First-principles data

Within HSE, a (1 0 0)-oriented tetragonal Sr2CuFeO3S surface [#129] (9.6 Å slab) (remark: doubtful) is found to have a CBM depth below vacuum of 2.62 eV.
a (11-20)-oriented rhombohedral Ga3Al2P4Sb surface [#160] (7.9 Å slab) was studied in HISS, where its theoretical band gap E_g equals 1.74 eV.
triclinic Ru2Co3Ni5Ag6 [#1] was studied in PET-OMat-S (machine-learned potential), where its atomic volume equals 13.8 Å^3/atom.
A neutral vacant carbon site (Va_C) (next to 1 Nb and 5 Zr) in orthorhombic Zr3NbC4 [#65] (32-atom simulation cell) was studied in HSE, where its DOS within ~0.4 eV of E_F equals 0.189 states/eV per atom.
Within HSE, a (1 0 0)-oriented triclinic ScSeS surface [#2] (14.9 Å slab) is found to have a theoretical minimum direct band gap of 1.604 eV.
a (0 1 0)-oriented monoclinic BaCuCrTe3 surface [#11] (4.2 Å slab) was studied in MACE-MPA-0 (machine-learned potential), where its γ_surf equals 0.25 J m-2.
Within r²SCAN, lead on the manganese site (Pb_Mn) in monoclinic Na3Mn2SbO6 [#12] (site fraction 1/6) is found to have a substitution energy of 3.06 eV.
Within r²SCAN, a (0 0 1)-oriented tetragonal Ta2Sn surface [#139] (9.0 Å slab) is found to have a DOS within ~0.2 eV of E_F of 0.796 states/eV per atom.
Within WC, zirconium on the rhodium site (Zr_Rh) in tetragonal RhSn2 [#140] (site fraction 1/8) (remark: doubtful: it includes the strain energy of another functional's geometry) is found to have a substitution energy of 0.49 eV.
Co substituting for Mg (4-fold site) in Mg9Si5 [P63/m] (1 in 18) was studied in GGA-PBEsol, where its DOS within ~0.4 eV of E_F equals 0.298 states/eV per atom.
A neutral vacant hydrogen site (Va_H) (site 1 of 2) in triclinic AgH2SO5 [#2] (36-atom cell, μ_i = μ_i(pure element)) was studied in GGA-PBEsol, where its formation enthalpy equals 2.34 eV.
Within HSE, the (11-20) surface of BaIrGeO6 [P312] (5.1 Å film) (remark: not the ground state; doubtful: it includes the strain energy of another functional's geometry) is found to have a γ_surf of 0.51 J m-2.
Within GGA-PBEsol, orthorhombic Bi3SbSeTe5 [#44] is found to have an atomic volume of 31.1 Å^3/atom.
Tellurium on the phosphorus site (Te_P) (site 1 of 3) in hexagonal Zr2Co12P7 [#174] (site fraction 1/14) was studied in r²SCAN, where its DOS within ~0.4 eV of E_F equals 0.435 states/eV per atom, its cell spin magnetic moment equals 14.72 μB and its max. atomic spin moment m_s equals 1.196 μB.
Within TM, Bi substituting for Mo (next to 6 S) in NbMo3S7Se [Pm] (1 in 6) is found to have a DOS within ~0.4 eV of E_F of 0.210 states/eV per atom.
Within PET-MAD-S 1.6 (machine-learned potential), tetragonal BeAg2SnTe4 [#121] is found to have a C44 of 24.83 GPa, a VRH Poisson's ratio of 0.324, a longitudinal acoustic velocity (polycrystalline average) of 3.400 km s⁻¹, a transverse sound velocity v_t of the polycrystalline aggregate of 1.736 km s⁻¹ and an elastic-constant Debye temperature T_D of 185.5 K.